[transition-state theory on HSE06-D3(BJ)//r²SCAN+rVV10 (no better than guessing on published processes)] Si(100)-(2×1), with one NH2 and one H on each dimer, and every NH2 on the same side of the row versus amorphous SiO2 with 4.1 OH per nm², initial uptake of tetrakis(ethylmethylamido)hafnium with no inhibitor, p_precursor = 10 Pa (remark: r2SCAN+rVV10 missed its lab check on sticking probabilities; first steps on ideal surfaces, not a film's selectivity; one patch of a glass that a learned potential made; the slab has a lower form; this approach missed its lab check on selectivity; uptake on SiO2 may be too high): log₁₀ uptake-rate ratio, nitrided Si to SiO2, at 150 °C = -0.6, log₁₀ uptake-rate ratio, nitrided Si to SiO2, at 250 °C = -2.1, log₁₀ uptake-rate ratio, nitrided Si to SiO2, at 350 °C = -3.2